Computed values

SiTe in R3m by r2SCAN+rVV10 → net magnetization 0.00 μ_B/atom
Cs3InSb2 in Pnma, no. 62 by r2SCAN+rVV10 → net magnetization 0.00 μ_B/atom
Na4CaBi2 in P21/m by HSE06+D3 → net magnetization 0.00 μ_B/atom
Ni3PdSi4 in P21/m, no. 11 by r2SCAN → net magnetization 0.00 μ_B/atom